DFT results

When an O atom (of a hydroxyl; neighbours Zn at 1.99 Å (which has 4 O), Zn at 2.05 Å (4 O), In at 2.50 Å (4 O); H at 0.974 Å; 0.97 Å from the defect) at interstitial H (charge -1; as a hydroxyl; nearest metals Zn at 2.5 Å, Zn at 2.5 Å, In at 2.6 Å, Ga at 2.7 Å and Ga at 2.9 Å) in amorphous InGaZnO4 of low density (5.53 g/cm³) is calculated with HSE06 ΔSCF on r2SCAN geometries (remark: a learned potential made the glass; metals trap two of the electrons, and in HSE06 such forms are almost never as stable as charge +1; without the cell's charged background, about 0.2 eV higher per unit of positive charge), the ΔBE(O 1s) relative to the O mean in the defect-free film is 0.36 eV. We ran optB88-vdW//rev-vdW-DF2 on PdO2 [P42/mnm] (remark: not checked against measurements; counts from a falsely ferromagnetic state of an element; has imaginary modes; open d shells are described poorly without a U) and found that its ΔHf(298 K) from Pd(s) and O2(g, 1 bar), harmonic approximation is -0.478 eV per atom. We ran r2SCAN-D4/SMD//B3LYP-D4 on the rupture of the Si–N bond of Si(OH)3-NHSiH3 (a molecular model of silicon nitride) by the OH⁻ anion together with the N(CH3)4⁺ cation in water (3 additional explicit water molecules, 1 M preassociated etchant, associative pathway) (remark: this method missed its lab check; in ωB97M-V/SMD it lies below a neighboring minimum, so is no barrier from that side) and found that its free energy of the third transition state (Si-N bond breaking with hydrogen transfer) with respect to the isolated reactants at 25 °C is 22.0 kJ/mol. We ran ωB97M-V/SMD//B3LYP-D4 with 12 explicit outer waters on the formation of [Cu(C2H3O2)2]⁻ from [Cu(C2H3O2)(H2O)] and C2H3O2⁻ in aqueous solution with release of H2O (ligand, in any protonation state: acetate) (remark: this method missed its lab check; the method's mean absolute error on like measurements is 1.8 log units) and found that its log K for binding at 25 °C is 0.8 and its standard reaction free energy ΔG° at 25 °C is -4.6 kJ/mol. We ran optB88-vdW//rev-vdW-DF2 on the reaction Ir(hfac)* + O* → Ir* + CF3C(O)2CHC(CF3)O* on Ir(211) (hfac: hexafluoroacetylacetonate) (remark: this method puts whole depositions too far uphill) and found that its ΔE_rxn (species adsorbed separately) is 1.03 eV. When the Si adatom on Si-terminated fluorite NiSi2(311) (bulk-terminated, minimum-surface-energy termination) is calculated with RPBE + transition-state theory with r2SCAN vibrations (remark: the same calculation in r2SCAN missed its lab check on pure metals' adatoms; a lower path may exist; this ideal face wouldn't be stable in equilibrium), the lg D_defect (D in cm²/s, 300 °C, ⊥ [0-11]) is -10.6. When the aqueous conversion of [VO(C2O4)(OH)(H2O)2] (distorted octahedral, singlet, ligand bound by 2 carboxyl O) to [VO2(C2HO4)(H2O)2] (octahedral, singlet, ligand bound by 2 carboxyl O, protonated at carboxyl O) (balanced by liquid water; ligand, in any protonation state: oxalate) is calculated with PBE0-D3(BJ)/SMD//B3LYP-D4 with no outer waters (remark: not checked against measurements), the standard-state Gibbs free energy change (25 °C) is 15.5 kJ/mol. We ran HSE06 on the nitrogen-on-oxygen substitutional defect in In2O3 (amorphous) (O site, d(In–O) = 2.04, 2.05, 2.10 Å in the defect-free cell) (remark: a learned potential made the glass; not checked against measurements, and a related check on crystals missed; the RPA puts such levels lower in energy; one site in one model; may include the glass's own relaxation) and found that its (+/-) thermodynamic transition level below the conduction band edge is 0.08 eV. We ran PBEsol (partly with r2SCAN force constants) + T-matrix and Boltzmann transport on a potassium substitutional on gallium in zincblende GaAs [F-43m] (charge state -2, off-center K, free-carrier scattering neglected, defect concentration 1×10²⁰ cm⁻³) (remark: the same calculation in r2SCAN missed its lab check on dopants that give free carriers; the defect's scattering is probably a little low; from a small supercell, whose images affect the defect strongly; rough, as an atom is too loosely held to be harmonic) and found that its relative reduction in κph (300 K) is 65 % and its additional thermal resistivity at 300 K is 51 m K/kW. When a pair of neutral He and Fe atoms in vacuum (best candidate found for the electronic ground state) is calculated with scalar-relativistic r2SCAN, the highest occupied molecular orbital energy at a separation of 0.05 Å is -4.49 eV, the highest occupied molecular orbital energy at a separation of 0.07 Å is -4.30 eV, the highest occupied molecular orbital energy at a separation of 0.1 Å is -3.59 eV, the highest occupied molecular orbital energy at a separation of 0.125 Å is -3.11 eV, the highest occupied molecular orbital energy at a separation of 0.15 Å is -2.77 eV and the highest occupied molecular orbital energy at a separation of 0.2 Å is -5.08 eV. When 4H-SiC(0001), with one H on each top Si atom, after adsorbing 4.1 H per nm² (0.98 nm² cell) is calculated with r2SCAN+rVV10 (remark: a rebuilt layer, which a real surface needn't reach; on the hexagonally stacked one of this polytype's two terraces), the pre-modification mean Bader charge of surface C that becomes bonded to 1 added H is -2.89 e, the mean Bader charge of surface C bonded to 1 added H, after modification is -2.20 e, the ⟨d(C–Si)⟩ of the intact back bonds before modification for surface C bonded to 1 of the added H atoms is 1.883 Å and the ⟨d(C–Si)⟩ of the intact back bonds after modification for surface C bonded to 1 of the added H atoms is 1.868 Å. We ran optB88-vdW//rev-vdW-DF2 on the reaction Ru(dmbd)(CO)3* → Ru(CO)3* + dmbd* on Ru(0001) precovered with 1.3 dmbd per nm² (1.59 nm² cell, dmbd: 2,3-dimethylbutadiene) (remark: the same calculation in rev-vdW-DF2 missed its lab check on clean surfaces' barriers; a ligand is bound by another atom than usual; a lower path may have been missed; only an estimate, as no saddle converged) and found that its activation energy from the adsorbed reactant is 1.08 eV. We ran rev-vdW-DF2 on the reaction TaCp(CO)4* → TaCp(CO)3* + CO* on Si-terminated TaSi2(10-12) (remark: this method missed its lab check; no saddle, and the path may rise further) and found that its maximum energy along the proposed reaction path, relative to the gas-phase reactant is -0.97 eV. When CH2CCCCH2 on the mixed cobalt/silicon-terminated CoSi2 (110) surface is calculated with detailed balance with unit sticking on r2SCAN+rVV10//rev-vdW-DF2 (remark: the same calculation in rev-vdW-DF2 missed its lab check on binding energies), the log₁₀ of the desorption rate coefficient in s⁻¹ at 200 °C is -19.3, the log₁₀ of the desorption rate coefficient in s⁻¹ at 300 °C is -12.5 and the log₁₀ of the desorption rate coefficient in s⁻¹ at 400 °C is -7.8. We ran B2GP-PLYP-D3(BJ)//ωB97X-D3(BJ) on cleavage of the SiHFI–Cl bond in gas-phase SiHFClI (remark: not checked against measurements) and found that its bond dissociation energy (BDE) at 0 K is 4.67 eV. We ran rev-vdW-DF2 on an ordered monolayer of the phosphonic acid C12H11O3P (R-PO(OH)2 → RPO3H* + ½ H2, R = biphenyl-4-yl) on clean Cu(111) (3.64 molecules/nm², 1 per cell) (remark: this kind of calculation missed its lab check; such tilts were far too large) and found that its chain tilt θt away from the perpendicular to the surface is 36 deg. We ran rev-vdW-DF2 on the SiI3CH2CHCH2* fragmentation step giving CH2CHCH2* + SiI3* on a CoSi(100) slab with an Co/Si mixed termination (remark: not checked against measurements) and found that its ΔE_rxn (species adsorbed separately) is -1.25 eV. When the etch step (*Ge)2(*GeF)SiF + H(g) → (*Ge)2SiHF + *GeF• (H• breaking the Si-Ge dimer bond, from the Si side) on Si0.5Ge0.5(100)-(2×1) with one F per dimer atom (starting geometry around one Si atom: Si-F bond of 1.59 Å, Si-Ge bonds of 2.38, 2.39 and 2.46 Å, in a cell of 1.22 nm²) is calculated with HSE06-D3(BJ)//r2SCAN+rVV10 with a ωB97M-V cluster correction (remark: not checked against measurements; one random arrangement of the alloy), the reaction energy from the separated reactants to the product is -1.87 eV. We ran r2SCAN with half a core hole on an O atom (neighbours Zn at 2.02 Å (which has 4 O), Zn at 2.04 Å (4 O), Zn at 2.05 Å (4 O), In at 2.20 Å (5 O); 2.07 Å from the defect) at an O vacancy (charge +2; the missing O was bonded to 1 In and 3 Zn; nearest metals Zn at 1.9 Å, In at 2.6 Å, Zn at 2.7 Å, Zn at 2.7 Å and Zn at 3.1 Å) in amorphous In-Zn oxide (In:Zn = 1:3) (remark: such values missed their lab check; a learned potential made the glass) and found that its O K-edge NEXAFS onset shift referenced to the same atom without the defect is 0.53 eV and its shift in the center of gravity of the O K-edge absorption relative to the same atom without the defect is -0.42 eV. We ran r²SCAN on the Zr vacancy on Si-terminated C49 ZrSi2(021) (surface reconstruction not considered) (remark: not checked against measurements; its lowest form is Si vacancy plus Si on Zr's site; a lower path may exist; a lower form of the defect may exist; another, rearranged cut of this plane is lower; this ideal face wouldn't be stable in equilibrium; an unusually large prefactor, for which the harmonic approximation is untested) and found that its hTST prefactor for jumps across [100] is 26000 THz. When a pair of neutral Tc and Au atoms in vacuum (lowest state found, φ defined by V(r) = (Z_1Z_2e²/4πε_0r)φ(r)) is calculated with scalar-relativistic r2SCAN (remark: not checked against measurements; r2SCAN's free Tc atom has a configuration that isn't the lowest in CCSD(T)), the screening function at r = 1.8 Å is 0.000190, the screening function at r = 2 Å is 3.71e-06 and the screening function at r = 2.2 Å is -9.21e-05. When an indium interstitial in monoclinic ZrO2 [P21/c] (ground-state configuration along the migration path) is calculated with r²SCAN (remark: a rival form or path lies close; not checked against measurements), the relaxation volume in charge state +3 with the Fermi level at the valence band maximum is 14.7 Å³ and the relaxation volume in charge state +3 with the Fermi level at the conduction band minimum is 15.1 Å³. When hafnium interstitial near the interface between monoclinic HfO2(001) and amorphous SiO2 (distance to interface 2 = 1.1 Å, in a-SiO2, CN(O) = 5 at q = +4, CN(O) = 6 at q = -2) is calculated with TASK (remark: one site in one model; shallow levels aren't counted; includes a wider rearrangement of the stack; the defect moves or rebonds away from this site), the thermodynamically stable charge state at EF = E_VBM of monoclinic HfO2 is 4 e and the lowest-energy charge state with EF at the CBM of monoclinic HfO2 is -2 e. When a substitutional nickel impurity in diamond cubic Si [Fd-3m] (charge +1, spin 1/2, about C3v symmetry, nucleus: Ni with 4 Si at 2.28 to 2.29 Å, part of the defect and with the most spin) is calculated with PBEsol on HSE06 geometries (remark: sensitive to the k-mesh), the net spin within the atom's Voronoi cell is 0.232 electrons. We ran r²SCAN on Cl interstitial in amorphous In-Ga-O (In:Ga = 1:1) (for EF at the CB minimum and ½Cl2 as the reservoir, at the position where Cl settles at charge -1 as chloride, with bond distances to In of 2.59, 2.85 and 2.97 Å) (remark: a learned potential made the glass; not checked against measurements; one site in one model) and found that its defect formation energy, q = -1 is -0.82 eV. When the reactant complex of the gas-phase reaction Ru(chd)(CO)2 + Si(NH2)(OSiH3)3 → RuH(NHSi(OSiH3)3)(chd)(CO)2 (singlet; second reactant: a molecular model of an amino group on oxide; surface modeled: silicon oxynitride; chd: 1,3-cyclohexadiene) is calculated with r2SCAN-D4//ωB97X-D3(BJ) (remark: not checked against measurements), the relative enthalpy ΔH at 298 K (isolated reactants taken as zero) is -123.0 kJ/mol. When wurtzite AlN with Mg on 16.7% of the cation sites and Si on 16.7% of the cation sites ((0001) film at 0% biaxial strain, one quasi-random Al32Mg8Si8N48 cell) is calculated with r²SCAN (remark: not checked against measurements), the longitudinal acoustic velocity along c (open circuit) is 10.73 km/s. When one added water molecule (whole or as two hydroxyls) in amorphous Ga-Zn oxide (Ga:Zn = 2:1) (at a site beside a void where it rests at charge 0 as two hydroxyls, with O bonded to Ga at 1.88 Å, Ga at 1.95 Å, and O bonded to Ga at 1.83 Å) is calculated with DD-PBE0 (remark: a learned potential made the glass; not checked against measurements, and a related check on crystals missed; one site in one model; includes a lasting rearrangement of the glass), the ΔE(molecule → 2 OH) is -0.42 eV. When a Ga atom (bonded to 4 O at 1.81 to 1.92 Å) (the higher in coupling of 2 such) in amorphous mixed oxide of indium, gallium and zinc in the atomic proportions 2:1:1 (defect-free, melt-quenched sample 5) is calculated with LAK on r2SCAN geometries (remark: such values missed their lab check; a learned potential made the glass), the ⁷¹Ga quadrupolar coupling constant C_Q is 14.6 MHz. When a pair of neutral H and Ba atoms in vacuum (lowest-energy state found, zero impact parameter, as a function of c.m. collision energy) is calculated with scalar-relativistic Hartree-Fock (remark: not checked against measurements), the minimum internuclear distance at a collision energy of 1000 eV is 0.2161 Å and the minimum internuclear distance at a collision energy of 3000 eV is 0.1151 Å. When the reaction CCHCCHC* → CCHC* + CHC* on Co(0001) is calculated with harmonic transition-state theory on r2SCAN+rVV10//rev-vdW-DF2 (remark: the same calculation in rev-vdW-DF2 missed its lab check on barriers; its magnetic state may differ from rev-vdW-DF2's; the barrier may be too low, as DFT didn't follow the whole path), the log10 k_fwd (s⁻¹) at 200 °C is 1.5, the log10 k_fwd (s⁻¹) at 300 °C is 3.6, the log10 k_fwd (s⁻¹) at 400 °C is 5.1 and the log10 of the reverse rate coefficient in s⁻¹ per surface site at 300 °C, for unit coverages of the reacting species is 4.8. When the gas-phase reaction Si(CH3)3(N(CH3)2) + Si(O)(OSiH3)2 → Si(CH3)3(OSi(OSiH3)2(N(CH3)2)) (second reactant: a molecular model of a silanone, which is an Si=O; surface modeled: silica) is calculated with ωB97X-D3(BJ), the Hirshfeld charge on the less positive Si at the reaction site in the product is 0.46 e and the Hirshfeld charge on the more positive Si at the reaction site in the product is 0.57 e.